Simulation summary

- zero-bias (short-circuit) wurtzite GaN(0001) capacitor with two SrO-terminated SrNbO$_3$(001) contacts, single-domain ferroelectric 8 cation planes thick, misfit taken up by straining cubic perovskite SrNbO$_3$, abrupt interfaces: r2SCAN+rVV10 (remark: not checked against measurements; an electrode reconstructed; carriers spilled into the film in r2SCAN+rVV10, so barriers and fields reflect a pinned band edge, not the interface) out-of-plane zero-field polarization of the structure in the film's middle (counted from the layered hexagonal structure) 126.0 μC/cm², electric displacement field in the film's middle 118.0 μC/cm²
- Ir(110)/ZrO$_2$(100)/Ir(110) heterostructure in short circuit with ZrO$_2$ in the P42/nmc phase, 8-cation-layer film on the polar-phase lattice, indexed pseudocubically, 4-fold axis in the plane parallel to the polar phase's long axis, fcc Ir coherently strained to the film, sharp interfaces, monodomain: r2SCAN+rVV10 (remark: not checked against measurements) out-of-plane zero-field polarization of the structure in the film's middle (counted from cubic fluorite) 3.2 μC/cm², electric displacement field in the film's middle 3.4 μC/cm², out-of-plane strain in the film's middle (relative to the bulk at the same in-plane lattice) 0.2 %
- a shorted capacitor of wurtzite Al0.67Sc0.33N (0001) between Pt(111) electrodes, 8 cation planes thick, ordered alloy with zigzag chains of the rarer cation, fcc Pt strained to fit the film, abrupt single-domain model, with Ti in place of the metal of the electrode's first plane at its top interface, polarized away from the top interface: r2SCAN+rVV10 (remark: not checked against measurements; an electrode reconstructed) out-of-plane zero-field polarization of the structure in the film's middle (counted from the layered hexagonal structure) 114.7 μC/cm², electric displacement field in the film's middle 119.6 μC/cm², out-of-plane strain in the film's middle (relative to the bulk at the same in-plane lattice) 1.0 %
- a shorted capacitor of polar (Pca21) ZrO2 (001) between Ti-ended TiN(111) electrodes, 8 cation planes thick, rock-salt TiN strained to fit the film, abrupt single-domain model, polarization counted from cubic fluorite, with 1/2 O removed and 1/2 N added for each outermost cation at its top interface, polarized away from the top interface: r2SCAN+rVV10 (remark: not checked against measurements; a band edge is near the Fermi level in r2SCAN+rVV10, so carriers may spill into the film) out-of-plane zero-field polarization of the structure in the film's middle (counted from cubic fluorite) 45.0 μC/cm², electric displacement field in the film's middle 43.0 μC/cm²